First-principles data

Ni3RuIr3 (P63/m) / r2SCAN / calculated energy gap 0.00 eV
rhombohedral Mo₂O₃ (molybdenum sesquioxide) (R3̄c, No. 167) / HSE06 / calculated energy gap 2.80 eV
inverse spinel Zn2SnO4 (Imma) / GW (G0W0 from r2SCAN) / calculated energy gap 3.23 eV
Ra2CoNbO6 (I4/mmm) / HSE06 / calculated energy gap 2.48 eV